* Mn<sub>2</sub>Co<sub>2</sub>GeSi (space group No. 11): DFT (r2SCAN) cell volume per atom 12.5 A^3/atom
* La<sub>4</sub>N<sub>3</sub>F (space group No. 166): DFT (r2SCAN) cell volume per atom 18.4 A^3/atom
* LiPtRhO<sub>4</sub> (space group No. 11): DFT (r2SCAN) cell volume per atom 11.4 A^3/atom
* Bi<sub>4</sub>Co<sub>6</sub>O<sub>19</sub> (space group No. 197): DFT (r2SCAN) cell volume per atom 10.8 A^3/atom